When a (1 0 0)-oriented surface of SrLaN3 (strontium lanthanum nitride) [#63] is calculated with DFT (r2SCAN), the surface energy is 0.39 J/m2.